Computed values

Crystal, Space group, Case, Theory, Remark, Calculated direct band gap [eV], measured
Ga₄AlSb₅, "I4̄, No. 82", -, HSE06@PBE, -, 0.987, "Al0.2Ga0.8Sb (alloy, F-43m): band gap = 0.94 eV (300 K, cast ingot, p-type 8.6e17 to 2.8e18 cm-3, optical)"
TiSe2, -, "sheet, +3% biaxial strain in its plane", GFN1-xTB (tight binding), doubtful: the gap is so narrow that the bands may be crossed or inverted, 0.038, -